Computed values

FeCu2Ga4 [I4/mmm], on the lattice of FeCu2Al4
functional: r2SCAN meta-GGA
mean distance to the nearest neighbour: 2.461 Å
mean distance from the Ga site to its 11 nearest neighbours: 2.663 Å

CoNaF6 [R-3, No. 148]
functional: BLYP
largest spin moment on one atom: 1.312 μB

ordered Sn0.9Si0.1 [R3m, No. 160], (0001) biaxial strain, ε = +2%
functional: MGGAC
density of states within about 0.2 eV of the Fermi level: 0.042 states/eV per atom

Al3La2C [Imm2, No. 44]
functional: DFT (PBEsol)
calculated band gap: 0.00 eV